First-principles data

reaction Rh(C2H4)2(Cp)* → Rh(cyclo[CCHCHCHCH])(C2H4)2* + H* on Rh(211) precovered with 7.9 NH per nm², surface cell area 1.78 nm² | optB88-vdW//rev-vdW-DF2 (remark: the same calculation in rev-vdW-DF2 missed its lab check on clean surfaces' barriers) | ETS − EIS, with the adsorbed reactant as initial state: 1.04 eV | energy of the activated complex relative to the reactant in the gas phase: 0.00 eV
reaction Al(CH3)2Cl* → Al(CH3)2* + Cl* on Al-terminated RuAl(100) precovered with 1.9 dmbd per nm², 1.61 nm² cell, dmbd: 2,3-dimethylbutadiene | optB88-vdW//rev-vdW-DF2 (remark: the same calculation in rev-vdW-DF2 missed its lab check on clean surfaces' barriers; the barrier may be too high, as the path starts above the reactants' lowest state; the saddle has no imaginary mode on a rigid slab) | ETS − EIS, with the adsorbed reactant as initial state: 0.68 eV | energy of the activated complex relative to the reactant in the gas phase: -0.95 eV
the reaction TaF5* → TaF4* + F* on Si-terminated TaSi2(10-12) precovered with 6.5 CH3 per nm², 1.53 nm² cell | r2SCAN+rVV10//rev-vdW-DF2 (remark: the same calculation in rev-vdW-DF2 missed its lab check on clean surfaces' barriers; the surface itself rearranges; the layer rearranges into a higher form than its reference, and a lower one may exist; getting through the layer probably has a higher barrier; it binds differently on the clean surface) | ΔΔE_TS (covered − clean, each vs. gas phase): 0.43 eV
AlN, gallium–hafnium defect pair (Ga_Al–Hf_Al), charge 0, spin 1/2, about C1 symmetry, nucleus: Al with 4 N at 1.87 to 1.89 Å, 3.27 Å from the atom with the most spin | r2SCAN on HSE06 geometries | e²qQ/h of ²⁷Al: 1.30 MHz | spin density integrated over the atom's Voronoi cell: 0.009 electrons
hexacoordinate site on the (100) face of ScF3, ligand transfer F* + SiCl2(CH3)2 → Cl* + SiFCl(CH3)2, which hands Cl to a top Sc atom (originally bonded to 6 F), 1.62 nm² surface cell | ωB97M-V//r2SCAN+rVV10 (remark: not checked against measurements) | E_ads of the reactant prior to reaction (more negative = stronger binding): -0.98 eV
Ge(100)-2×1 saturated with one SH and one H per dimer (SH groups aligned on one side of the row), band of the Ge-H stretch of GeH bonded to three Ge (one mode per cell) at the reacting site after the step S-H* + MoO2Cl2 → S-MoO2Cl* + HCl, cell area 1.3 nm² | GGA-PBEsol (remark: the product may have lower forms) | average bond length for the stretching mode: 1.546 Å
hexagonal V2AlC [No. 194], vacancy-mediated migration of niobium, occupying the Al lattice site, associated with a missing Al atom | optB86b-vdW on r2SCAN geometries (remark: not checked against measurements; activation energies built on it missed their lab check) | migration energy in the (001) plane: 1.05 eV | energy of the highest solute–vacancy exchange transition state above the lowest-energy solute–vacancy pair: 1.05 eV
cubic RhAl [No. 221], vacancy-mediated migration of antimony, Sb_Rh + V_Rh start, lowest-energy pair with Sb on the Al site, rich limits from the elemental phases or spontaneous vacancy formation, competing phases ignored | optB86b-vdW on r2SCAN geometries (remark: the same calculation in r2SCAN missed its lab check; may not be converged with the cell's size; an upper bound; diffusion in real samples may be far faster) | Q with thermal equilibrium vacancies (Rh-rich limit): 4.61 eV | Q with thermal equilibrium vacancies (Al-rich limit): 2.88 eV
the aqueous cleavage of the Si-Si bond of SiF3-SiH2CH3 (a cluster model of carbon-doped silicon) by HF, 3 further explicit waters, etchant at 1 mol/L, associative path | ωB97M-V/C-PCM//B3LYP-D4 (remark: this method missed its lab check) | effective activation Gibbs energy at 25 °C (maximum rise above the lowest preceding minimum, reactants included): 133.6 kJ mol⁻¹ | base-10 logarithm of the per-bond Eyring rate in s⁻¹ at 25 °C and an etchant concentration of 1 mol L⁻¹: -10.6
reaction TiI4* → TiI3* + I* on Al-terminated γ-TiAl(110) precovered with 17.5 Al per nm², surface cell area 1.37 nm² | harmonic transition-state theory on r2SCAN+rVV10//rev-vdW-DF2 (remark: the same calculation in rev-vdW-DF2 missed its lab check on clean surfaces' barriers; the energy of spin polarization is rev-vdW-DF2's; an adsorbed state may be short-lived; it may split as it lands; the slab's lower magnetic state isn't used; may be too fast, as any rise to the separated fragments isn't counted; DFT didn't follow the whole path) | log10(kf/s⁻¹) at 200 °C: 11.7 | log10(kf/s⁻¹) at 300 °C: 11.8 | log10(kf/s⁻¹) at 400 °C: 11.9
zircon (ZrSiO4), lanthanum–vacancy defect pair (La_Zr–V_O), charge 0, spin 1/2, about Cs symmetry, nucleus: O with 1 Si at 1.61 Å and 2 Zr at 2.15 to 2.31 Å, 1.61 Å from the atom with the most spin, mean of 2 alike | HSE (remark: this charge is never the stable one) | isotropic ¹⁷O HFCC: -32.1 MHz | ¹⁷O anisotropic hfi parameter (A∥ − a)/2: -9.88 MHz | nuclear quadrupole coupling constant of ¹⁷O: -3.01 MHz | asymmetry parameter η: 0.66 | spin density integrated over the atom's Voronoi cell: 0.058 electrons | integrated s spin density inside the atomic PAW sphere: 0.004 electrons
initially bare CoSi2(111), ending in a Si-Co-Si trilayer, after adsorbing 12.8 S per nm², removal of one surface atom as Co(g), 1.10 nm² cell | rev-vdW-DF2//r2SCAN+rVV10 (remark: not checked against measurements; a rebuilt layer, which a real surface needn't reach; an upper bound) | removal energy of the most easily removed site found, with surface species providing any ligands: 6.39 eV
GaP, vacancy–hydrogen defect pair (V_P–H_i), charge -1, spin 1/2, about Cs symmetry, nucleus: Ga with 1 H at 2.29 Å and 3 P at 2.39 to 2.40 Å, with the most spin | HSE | spin density integrated over the atom's Voronoi cell: 0.352 electrons | integrated s spin density inside the atomic PAW sphere: 0.152 electrons | p-projected spin magnetization within the atom's PAW sphere: 0.182 electrons | d-orbital spin population in the atom's PAW sphere: -0.001 electrons
a-SiO2 with 4.1 surface OH sites per nm², etch step (*O)2SiF2 + H(g) → (*O)SiF2• + *OH (H• breaking the Si-O back bond, from the O side; once the site has reacted with 1 HF), site with one Si having initial d(Si–F) = 1.57, 1.58 Å and d(Si–O) = 1.60, 1.61 Å, breaking the 1.61 Å bond, cell area 1.45 nm² | rev-vdW-DF2//r2SCAN+rVV10 (remark: not checked against measurements; one patch of a glass that a learned potential made; one site of one small amorphous model; the surface is metastable, as it has a lower form) | E_ads = E(surface + reactant) − E(surface) − E(reactant): -0.11 eV
amorphous In-Zn-O with In:Zn = 5:1, O atom (bonded to 4 In at 2.13 to 2.40 Å) (the higher in coupling of 2 such), defect-free, melt-quenched sample 5 | LAK on r2SCAN geometries (remark: such values missed their lab check; a learned potential made the glass) | C_Q (e²qQ/h) of ¹⁷O: 3.33 MHz
aminated m-HfO2(001) with 3.8 bridging NH2/nm² and 3.8 bridging OH/nm², O atom (bonded to Mo; accepting an H bond from N; one of 2 alike) of intact adsorbed MoO2Cl2, areal coverage of 0.95 per square nanometer | r2SCAN ΔSCF on r2SCAN+rVV10 geometries (remark: its lab check passed, but had no case like this; the surface is metastable, as it has a lower form) | O 1s binding energy (referenced to the vacuum level of the adsorbate-free surface, calibrated to one measured line): 535.31 eV | binding energy offset of the oxygen 1s photoemission peak from the substrate's own peak: 0.60 eV | initial-state contribution to the O 1s core-level shift relative to the substrate peak: 0.92 eV | ΔBE_final(O 1s) vs. substrate peak: -0.32 eV
the aqueous cleavage of the Si-Si bond of SiF3-SiH2CH3 (a cluster model of carbon-doped silicon) by water, 3 further explicit waters, in pure water, a second alternative to the lowest path found, associative path | PBE0-D3(BJ)/SMD//B3LYP-D4 (remark: this method missed its lab check; a structure keeps a stray imaginary mode) | effective activation Gibbs energy at 25 °C (maximum rise above the lowest preceding minimum, reactants included): 132.3 kJ mol⁻¹
2H-MoS2:I (P63/mmc, [I] = 7.7×10²⁰ cm⁻³, 2.08% of S sites), neutral dopants periodically arranged in the layered bulk, cell fixed to the undoped r2SCAN+rVV10 one, spin-orbit interaction omitted | r2SCAN on r2SCAN+rVV10 geometries (remark: not checked against measurements; its carriers are neither clearly free nor bound) | I character of the CBM: 2.4 % | CB edge exchange splitting (minority spin minus majority spin): 0.029 eV
amorphous hydrogenated silicon-rich nitride (SiN:H) with 13 atomic percent hydrogen (simulation cell Si52N56H16), one H2 molecule, at one cell's bottleneck, in a ring of 9 Si and 5 N atoms, centred 1.3 Å from the nearest atom of the undisturbed glass, closest contact H to H 1.91 Å | rev-vdW-DF2 on r2SCAN+rVV10 geometries (remark: not checked against measurements; the glass is a bond-switching model) | permeation energy barrier ΔE_perm (top of the easiest pathway through the glass, with the free gas as zero): 1.21 eV | diffusion barrier (highest point on the lowest-barrier path through the glass, relative to the lowest-energy site): 1.36 eV
rutile SnO2(110) with 3.1 H/nm² adsorbed on the clean surface, reaction H(g) → H(surface), 1.29 nm² surface cell | r2SCAN+rVV10 (remark: not checked against measurements; a rebuilt layer, which a real surface needn't reach; electrons probably enter the slab's conduction band, so it's sensitive to the cell and method; sensitive to the slab's thickness) | mean energy change of the reaction on going from zero to this coverage: -3.28 eV
amorphous Ga-Zn oxide (Ga:Zn = 1:5), O atom (neighbours Zn at 1.84 Å (which has 4 O), Zn at 1.88 Å (4 O), Zn at 1.89 Å (4 O); 3.08 Å from the defect) at an O vacancy holding two H (charge 0; as two H on metals; the missing O was bonded to 4 Zn; nearest metals Zn at 2.0 Å, Zn at 2.1 Å, Zn at 2.4 Å, Zn at 2.8 Å and Zn at 2.9 Å) | r²SCAN (remark: such values missed their lab check; a learned potential made the glass; includes a lasting rearrangement of the glass) | C_Q (e²qQ/h) of ¹⁷O: 4.97 MHz | electric field gradient asymmetry parameter: 0.34
SiCl2SiCl3 adsorbed on Si-terminated tetragonal WSi2(112) precovered with 4.8 N per nm², 1.24 nm² cell | rev-vdW-DF2 (remark: this method missed its lab check on clean surfaces; the surface itself rearranges; the layer rearranges into a lower form than its reference) | energy of formation from HCl(g), SiH4(g) and H2(g): -5.20 eV
Cu(111) (clean surface), Co atom (bonded to 4 C, and to 3 Cu of the surface; one of 2 alike) of intact adsorbed dicobalt hexacarbonyl tert-butylacetylene, areal coverage of 0.67 per square nanometer | RPBE ΔSCF on r2SCAN+rVV10 geometries (remark: not checked against measurements; partly dissociated, with a bond stretched by over 18%; less sure for a transition metal in a compound) | core-level Co 2p3/2 binding-energy shift (relative to Co bonded to 5 C and Co in gaseous CCTBA, after adding the adsorbate-free surface's work function): -2.71 eV
GaN, layered hexagonal, buckling suppressed by constraint, Lu dopant on 33.3% of cation sites, film constrained in plane to the (0001) net of the wurtzite phase, equibiaxial strain +2%, alloy modeled by one Ga32Lu16N48 SQS | r2SCAN+rVV10 | effective coordination number of gallium: 3.3 | mean bond length at Ga sites: 1.927 Å | effective coordination number of lutetium: 4.4 | mean bond length at Lu sites: 2.177 Å | effective coordination number of nitrogen: 3.3 | mean bond length at N sites: 1.984 Å
tetragonal GeO2, fluorine–gallium defect pair (F_O–Ga_Ge), charge state 0 | r²SCAN | net Bader charge of one oxygen atom located 1.9 Å from the centre of the defect: -1.29 e | average net Bader charge of 2 oxygen atoms at a distance of 2.1 Å from the defect centre: -1.29 e | net Bader charge of one oxygen atom located 2.3 Å from the centre of the defect: -1.30 e | net Bader charge of one germanium atom located 2.3 Å from the centre of the defect: 2.60 e | net Bader charge of one germanium atom located 2.8 Å from the centre of the defect: 2.59 e | average net Bader charge of 5 oxygen atoms at a distance of 2.9 Å from the defect centre: -1.29 e
hydrogen-terminated Si(001)-2×1 surface with an in-plane strain of −3.0%, neutral In atom on Si's site, 2.22 nm² supercell | r2SCAN+rVV10 | mean length of the In atom's bonds to the host (in the top atomic layer): 2.64 Å | mean length of the In atom's bonds to the host (in the second atomic layer): 2.55 Å | mean length of the In atom's bonds to the host (in the third atomic layer (between the dimer rows)): 2.54 Å | mean length of the In atom's bonds to the host (in the third atomic layer (under a dimer row)): 2.54 Å | mean length of the In atom's bonds to the host (in the fourth atomic layer (between the dimer rows)): 2.53 Å | mean length of the In atom's bonds to the host (in the fourth atomic layer (under a dimer row)): 2.50 Å
bixbyite In2O3 [No. 206], tin–oxygen defect pair (Sn_In–O_i), charge 0, spin 1/2, on the In site with 6 O at a mean 2.19 Å, about C1 symmetry, nucleus: O with 1 Sn at 2.04 Å, 1 In at 2.11 Å and 1 O at 2.14 Å, part of the defect and with the most spin | r2SCAN on HSE06 geometries (remark: this charge is never the stable one) | nuclear quadrupole coupling constant of ¹⁷O: -9.55 MHz | spin density integrated over the atom's Voronoi cell: 0.568 electrons
sapphire (Al2O3), carbon–yttrium defect pair (C_Al–Y_Al), charge +2, spin 1/2, about C1 symmetry, nucleus: Al with 6 O at 1.82 to 2.00 Å, 1.82 Å from the atom with the most spin | PBEsol on HSE06 geometries (remark: the isotropic part lacks core polarization) | a_iso(²⁷Al): -19.8 MHz | axial part b of the aluminum-27 hyperfine interaction (A∥ = A_iso + 2b): 1.37 MHz
NiSi [Pnma], randomly placed S atoms on Si sites, 6.2 per 100 lattice sites, or 12% of the Si sites, atoms at rest, averaged over directions | r2SCAN + Kubo-Greenwood on PBEsol geometries | residual resistivity ρ0: 75.1 micro-ohm cm | ρ_res/c (c = defect concentration): 12 μΩ cm per % of sites
the reaction CH3CCH2* → CH2CCH2* + H* on Al-terminated NiAl(100) | r2SCAN+rVV10//rev-vdW-DF2 (remark: not checked against measurements) | ΔE of reaction with adsorbates at infinite separation: -0.47 eV
reaction Al(Cp)* → Al* + (Cp)* on Al-terminated Ni2Al3(10-11) | harmonic transition-state theory on r2SCAN+rVV10//rev-vdW-DF2 (remark: the same calculation in rev-vdW-DF2 missed its lab check on barriers) | log10(kf/s⁻¹) at 200 °C: 9.4 | log10(kf/s⁻¹) at 300 °C: 9.9 | log10(kf/s⁻¹) at 400 °C: 10.2 | common logarithm of the rate constant of the back reaction in s⁻¹ per site, at 300 °C and unit coverages: 4.4 | log₁₀ of the surface reaction probability per collision from the gas phase at 300 °C: 0.0
4H-SiC [P63mc], Al on Si's site next to Si on C's site, 4H polytype, charge 0, spin 1/2, on the quasi-cubic site of C and the quasi-cubic site of Si, about C3v symmetry, nucleus: Si with 4 C at 1.87 to 1.92 Å, 4.73 Å from the atom with the most spin, mean of 3 alike | r2SCAN on HSE06 geometries | spin density integrated over the atom's Voronoi cell: 0.014 electrons